First-principles data

A Ga atom (neighbours O at 1.84, 1.84, 1.92, 1.94 and 2.10 Å; nearest metal Ga at 2.91 Å; 4.92 Å from the defect) at an O vacancy holding one H (charge 0; as H on metal; the missing O was bonded to 3 Ga; nearest metals Ga at 1.9 Å, Ga at 2.1 Å, Ga at 2.3 Å, Ga at 3.1 Å and Ga at 3.1 Å) in Ga2O3 in the amorphous state was studied in LAK on r²SCAN geometries (remark: not checked against measurements; a learned potential made the glass; the isotropic part lacks core polarization; this form is never the stable one in HSE06), where its A_iso(⁶⁹Ga) equals 156 MHz, its smallest-magnitude principal value of the ⁶⁹Ga hyperfine tensor equals 150 MHz, its intermediate-magnitude principal value of the ⁶⁹Ga hyperfine tensor equals 151 MHz and its gallium-69 principal hyperfine parameter A of largest magnitude equals 166 MHz.
Within HSE06 on r²SCAN geometries, a Ga atom (neighbours O at 1.82, 1.89 and 1.89 Å; H at 1.58 Å; nearest metal In at 2.87 Å; 1.58 Å from the defect) at an O vacancy holding one H (charge 0; as H on metal; the missing O was bonded to 1 In and 2 Ga; nearest metals Ga at 1.8 Å, Ga at 1.9 Å, In at 2.5 Å, In at 3.3 Å and Ga at 3.4 Å) in a-InGaO (In:Ga = 1:2) (remark: not checked against measurements; a learned potential made the glass; this method's Ga and In couplings were 30 to 70% too small in two measured radicals; the isotropic part lacks core polarization; this form is never the stable one in HSE06) is found to have an A_iso(⁶⁹Ga) of 646 MHz, a smallest-magnitude principal value of the ⁶⁹Ga hyperfine tensor of 622 MHz, an intermediate-magnitude principal value of the ⁶⁹Ga hyperfine tensor of 623 MHz and a gallium-69 principal hyperfine parameter A of largest magnitude of 691 MHz.
Within HSE06 on r²SCAN geometries, the metal with the most spin at an O vacancy holding one H (charge 0; with one electron trapped on metals) in amorphous oxide with a metal composition of In:Ga:Zn = 4:1:1 (remark: not checked against measurements; a learned potential made the glass; this method's Ga and In couplings were 30 to 70% too small in two measured radicals; the isotropic part lacks core polarization; such forms are almost never the stable ones; most sites may ionize in a larger cell; some sites aren't minima in HSE06; some sites ionize in HSE06; some sites have a separate and much higher structure than the next lower charge's) is found to have a mean isotropic ⁶⁹Ga hyperfine coupling constant over 5 sites where that is Ga of 1412 MHz, a min. A_iso(⁶⁹Ga) of 5 sites where that is Ga of 1002 MHz, a maximum Fermi contact coupling A_iso of ⁶⁹Ga over the 5 sites where that is Ga of 2098 MHz and a spread (1σ) of the ⁶⁹Ga Fermi contact coupling constant over 5 sites where that is Ga of 508 MHz.
Within LAK on r²SCAN geometries, a Ga atom (neighbours O at 1.86, 1.91, 2.02 and 2.07 Å; nearest metal Ga at 2.82 Å; 1.81 Å from the defect) with the most spin in its sphere at an O vacancy with one H 3.3 Å away (charge 0; as H on metal; the missing O was bonded to 3 Ga; the metals nearest to the vacant site are Ga at 1.4 Å, Ga at 1.8 Å, Ga at 2.2 Å, Ga at 3.2 Å and Ga at 3.6 Å) in a-InGaO (In:Ga = 1:5) (remark: not checked against measurements; a learned potential made the glass; the isotropic part lacks core polarization; this form is never the stable one in HSE06) is found to have an A_iso(⁶⁹Ga) of 1809 MHz, a smallest-magnitude principal value of the ⁶⁹Ga hyperfine tensor of 1743 MHz, an intermediate-magnitude principal value of the ⁶⁹Ga hyperfine tensor of 1744 MHz and a gallium-69 principal hyperfine parameter A of largest magnitude of 1941 MHz.
Within LAK on r²SCAN geometries, a Ga atom (neighbours O at 1.85, 1.88 and 1.90 Å; nearest metal Ga at 3.07 Å; 5.88 Å from the defect) with the most spin in its sphere at an O vacancy (charge +1; the missing O was bonded to 4 Ga; nearest metals Ga at 1.8 Å, Ga at 2.0 Å, Ga at 2.2 Å, Ga at 2.4 Å and Ga at 3.0 Å) in a-GaZnO (Ga:Zn = 5:1) (remark: not checked against measurements; a learned potential made the glass; the isotropic part lacks core polarization; this form is never the stable one in HSE06) is found to have an A_iso(⁶⁹Ga) of 3339 MHz, a smallest-magnitude principal value of the ⁶⁹Ga hyperfine tensor of 3261 MHz, an intermediate-magnitude principal value of the ⁶⁹Ga hyperfine tensor of 3263 MHz and a gallium-69 principal hyperfine parameter A of largest magnitude of 3493 MHz.
A Ga atom (neighbours O at 1.87, 1.90 and 1.90 Å; nearest metal Ga at 3.03 Å; 1.72 Å from the defect) with the most spin in its sphere at an O vacancy with one H 2.3 Å away (charge 0; as H on metal; the missing O was bonded to 1 In and 2 Ga; the metals nearest to the vacant site are Ga at 1.7 Å, Ga at 2.0 Å, In at 2.2 Å, Zn at 3.1 Å and Ga at 3.2 Å) in amorphous In-Ga-Zn oxide (In:Ga:Zn = 1:4:1) was studied in HSE06 on r²SCAN geometries (remark: not checked against measurements; a learned potential made the glass; this method's Ga and In couplings were 30 to 70% too small in two measured radicals; the isotropic part lacks core polarization; this form is never the stable one in HSE06), where its A_iso(⁶⁹Ga) equals 3019 MHz, its smallest-magnitude principal value of the ⁶⁹Ga hyperfine tensor equals 2944 MHz, its intermediate-magnitude principal value of the ⁶⁹Ga hyperfine tensor equals 2945 MHz and its gallium-69 principal hyperfine parameter A of largest magnitude equals 3169 MHz.
A Ga atom (neighbours O at 1.86, 1.87, 1.88 and 1.89 Å; nearest metal Ga at 3.10 Å; 4.35 Å from the defect) at an O vacancy with one H 3.7 Å away (charge 0; as H on metal; the missing O was bonded to 2 In and 1 Ga; the metals nearest to the vacant site are In at 2.0 Å, Zn at 2.2 Å, Zn at 2.6 Å, Zn at 2.7 Å and Ga at 2.9 Å) in melt-quenched amorphous InGaZnO4 (quench rate 270 K/ps) was studied in DFT-r2SCAN (remark: not checked against measurements; a learned potential made the glass; it may ionize in a larger cell; this method's Ga and In couplings were 30 to 70% too small in two measured radicals; the isotropic part lacks core polarization), where its A_iso(⁶⁹Ga) equals 49.0 MHz, its smallest-magnitude principal value of the ⁶⁹Ga hyperfine tensor equals 47.8 MHz, its intermediate-magnitude principal value of the ⁶⁹Ga hyperfine tensor equals 48.1 MHz and its gallium-69 principal hyperfine parameter A of largest magnitude equals 51.2 MHz.
A Ga atom (neighbours O at 1.86, 1.88, 1.89, 2.01 and 2.04 Å; nearest metal Ga at 2.84 Å; 4.55 Å from the defect) at an O vacancy (charge +1; the missing O was bonded to 1 Ga and 2 Zn; nearest metals Ga at 1.6 Å, Zn at 1.9 Å, Zn at 2.1 Å, Ga at 2.9 Å and Zn at 3.4 Å) in a-GaZnO (Ga:Zn = 1:2) was studied in DFT-r2SCAN (remark: not checked against measurements; a learned potential made the glass; this method's Ga and In couplings were 30 to 70% too small in two measured radicals; the isotropic part lacks core polarization; this form is never the stable one in HSE06), where its A_iso(⁶⁹Ga) equals 71.0 MHz, its smallest-magnitude principal value of the ⁶⁹Ga hyperfine tensor equals 67.0 MHz, its intermediate-magnitude principal value of the ⁶⁹Ga hyperfine tensor equals 67.2 MHz and its gallium-69 principal hyperfine parameter A of largest magnitude equals 78.8 MHz.
The metal with the most spin at an O vacancy holding one H (charge 0; with one electron trapped on metals) in a-GaZnO (Ga:Zn = 2:1) was studied in DFT-r2SCAN (remark: not checked against measurements; a learned potential made the glass; this method's Ga and In couplings were 30 to 70% too small in two measured radicals; the isotropic part lacks core polarization; such forms are almost never the stable ones; some sites may ionize in a larger cell; some sites aren't minima in HSE06), where its mean isotropic ⁶⁹Ga hyperfine coupling constant over 25 sites where that is Ga equals 2529 MHz, its min. A_iso(⁶⁹Ga) of 25 sites where that is Ga equals 1029 MHz, its maximum Fermi contact coupling A_iso of ⁶⁹Ga over the 25 sites where that is Ga equals 4060 MHz and its spread (1σ) of the ⁶⁹Ga Fermi contact coupling constant over 25 sites where that is Ga equals 891 MHz.
Within HSE06 on r²SCAN geometries, the metal with the most spin at an O vacancy holding one H (charge 0; with one electron trapped on metals) in amorphous Ga-Zn oxide (Ga:Zn = 1:5) (remark: not checked against measurements; a learned potential made the glass; this method's Ga and In couplings were 30 to 70% too small in two measured radicals; the isotropic part lacks core polarization; such forms are almost never the stable ones; some sites may ionize in a larger cell; some sites aren't minima in HSE06) is found to have a mean isotropic ⁶⁹Ga hyperfine coupling constant over 13 sites where that is Ga of 1972 MHz, a min. A_iso(⁶⁹Ga) of 13 sites where that is Ga of 878 MHz, a maximum Fermi contact coupling A_iso of ⁶⁹Ga over the 13 sites where that is Ga of 3572 MHz and a spread (1σ) of the ⁶⁹Ga Fermi contact coupling constant over 13 sites where that is Ga of 799 MHz.